Calculations on the gas-phase dissociative electron attachment e⁻ + ZrCp(NMe2)3 → ZrCp(NMe2)2⁻ + NMe2 with B2GP-PLYP-D3(BJ)//ωB97X-D3(BJ) (remark: not checked against measurements; a ground state's spin is unsure) yield a thermodynamic threshold (T = 0 K) of 3.56 eV.
Calculations on electron-impact dissociative attachment of LaBr3 gas forming LaBr2 and Br⁻ with CCSD(T)//ωB97X-D3(BJ) (remark: not checked against measurements) yield a thermodynamic threshold (T = 0 K) of 1.39 eV.
Calculations on the gas-phase dissociative electron attachment e⁻ + tBuCOOH → (CH3)3CCO2 + H⁻ (parent molecule: pivalic acid) with CCSD(T)//ωB97X-D3(BJ) (remark: not checked against measurements) yield a thermodynamic threshold (T = 0 K) of 3.92 eV.
With PBE0-D3(BJ)//ωB97X-D3(BJ), we obtain for the gas-phase dissociative ionization e⁻ + IrCp(CO)(py) → IrCp(CO) + pyridine⁺ + 2 e⁻ (py: pyridine) (remark: not checked against measurements; a ground state's spin is unsure) a thermodynamic threshold (T = 0 K) of 10.80 eV.
Calculations on the gas-phase dissociative ionization e⁻ + TiCl2(NMe2)2 → TiCl2(NMe2)⁺ + NMe2 + 2 e⁻ with B2GP-PLYP-D3(BJ)//ωB97X-D3(BJ) (remark: not checked against measurements) yield a thermodynamic threshold (T = 0 K) of 10.77 eV.
With r2SCAN-D4//ωB97X-D3(BJ), we obtain for the gas-phase dissociative electron attachment e⁻ + Si(OEt)3 → Si(OEt)2⁻ + OEt (remark: not checked against measurements; a structure keeps a stray imaginary mode) a thermodynamic threshold (T = 0 K) of 2.89 eV.
With CCSD(T)//ωB97X-D3(BJ), we obtain for the gas-phase dissociative electron attachment e⁻ + nPrNH2 → NH2CH2CH2⁻ + CH3 (parent molecule: propylamine) (remark: not checked against measurements) a thermodynamic threshold (T = 0 K) of 3.48 eV.
With r2SCAN-D4//ωB97X-D3(BJ), we obtain for the gas-phase dissociative electron attachment e⁻ + Ti(SH)4 → Ti(SH)3⁻ + SH (remark: not checked against measurements) a thermodynamic threshold (T = 0 K) of 1.59 eV.
Calculations on the reaction RhH2Cl(g) + e⁻ → RhHCl⁺(g, rearranged) + H⁻(g) + e⁻ with B2GP-PLYP-D3(BJ)//ωB97X-D3(BJ) (remark: not checked against measurements; a species has a lower, rearranged form) yield a thermodynamic threshold (T = 0 K) of 10.17 eV.
With CCSD(T)//ωB97X-D3(BJ), we obtain for the gas-phase dissociative electron attachment e⁻ + YOBr → YBr + O⁻ (remark: not checked against measurements) a thermodynamic threshold (T = 0 K) of 5.21 eV.
Calculations on the gas-phase dissociative ionization e⁻ + RhCl(PF3)2 → Rh(PF3)2 + Cl⁺ + 2 e⁻ with B2GP-PLYP-D3(BJ)//ωB97X-D3(BJ) (remark: not checked against measurements) yield a thermodynamic threshold (T = 0 K) of 16.58 eV.
With PBE0-D3(BJ)//ωB97X-D3(BJ), we obtain for the gas-phase dissociative electron attachment e⁻ + GaBr3(SMe2) → GaBr3⁻ + Me2S (remark: not checked against measurements) a thermodynamic threshold (T = 0 K) of -0.89 eV.